Calculated properties

r²SCAN+rVV10 run on Tl3LaSc2Te6 (space group C2/m) finished: average Bader volume per Tl atom = 31.8 Å3, average Bader volume per La atom = 23.3 Å3, average Bader volume per Sc atom = 12.3 Å3, average Bader volume per Te atom = 42.5 Å3
r²SCAN+rVV10 run on La6SiAs2Te3 (space group C2/m) finished: La 5d electron count per atom (filled states) = 2.0, La 4f electron count per atom (filled states) = 0.2, barycentre of the filled part of the La 4f band referenced to the Fermi energy = -2.11 eV, Si 3p electron count per atom (filled states) = 3.0, barycentre of the filled part of the Si 3p band referenced to the Fermi energy = -1.33 eV, As 4s electron count per atom (filled states) = 1.5
r²SCAN+U run on Ba3Cr2O6 (space group R-3c) finished: hole effective mass in the ab plane = 28 m_0, effective mass of holes in the c direction = 3.6 m_0
r2SCAN run on La2Pd6Si3 (space group P-62m) finished: unscreened Drude plasma energy = 3.13 eV, lowest of the three principal unscreened plasma energies = 3.07 eV, lowest-energy plasmon = 13.35 eV, plasmonic quality factor −ε1/ε2 at 633 nm = 0.03, fraction of incident sunlight absorbed by an opaque specimen = 44 %, luminous transmittance T_lum for a 10 nm thin film = 24 %